- Ta$_{2}$NbGe$_{6}$ [#21], +3% equibiaxial strain in (010), other strain components zero: DFT-PBEsol electronic density of states near the Fermi level (within about 0.2 eV) 0.412 states/eV per atom, elastic strain energy 34.75 meV per atom, average of the two in-plane principal stresses (tension taken as positive) 11.11 GPa
- In$_{4}$SeS$_{3}$ [#1], (001) biaxial strain, ε = -0.75%: r2SCAN+D3(BJ) volume per atom 24.3 A^3/atom
- InAlSb2 [R3m], +1.5% biaxial strain in the (0001) plane: HSE06@PBE calculated energy band gap 0.93 eV
- Sc$_{2}$In$_{2}$Al$_{3}$N$_{7}$ [#160], (0001) biaxial strain, ε = -3%: DFT-r2SCAN strain along the (0001) plane normal 1.130 %
- KLaTiO$_{4}$ [#107]: DFT-PBEsol lattice parameter a 3.844 Å, unit-cell parameter c 12.67 Å, crystal density 5.142 g/cm^3, average distance from each atom to its closest neighbor 2.102 Å
- Fe$_{2}$RhPtB$_{4}$ [#6]: MACE-MPA-0 (machine-learned potential) formation energy per atom -0.18 eV/atom
- CoNi$_{2}$Fe [#123]: DFT-r2SCAN D(E$_{F}$) 0.621 states/eV per atom, mean magnitude of the group velocity on the Fermi surface 3.988 10⁵ m/s, spin polarisation near the Fermi level -58.51 %, largest on-site spin moment 3.071 μB
- Cd2Zn3S4Se [R3m]: revPBE+D3(BJ) (remark: doubtful: it includes the strain energy of another functional's geometry) formation energy per atom -0.74 eV/atom